Calculated properties

We ran mBEEF on TiTa2W6 [P-31m, no. 162] (remark: doubtful: it includes the strain energy of another functional's geometry) and found that its energy of formation is -0.1 eV per atom.

When Eu2SiN2O2 [P-3m1] is calculated with SevenNet-0 (machine-learned potential), the energy of formation is -1.4 eV per atom.